Formula, Space group, System, Theory, Remark, Energy of cleavage [J/m2]
ScIn2Se4, R-3m, "atomically thin sheet, 1 layer thick", LDA, -, 0.3
MnPdO4, C2/m, "atomically thin sheet, N = 2 layers", r²SCAN+rVV10, not the ground state, 0.4
ZrTiS2Se2, P2/m, "sheet, 1 layer", rev-vdW-DF2, -, 0.3
TaSnS4, P21/m, "sheet, 2 layers", rVV10, -, 0.4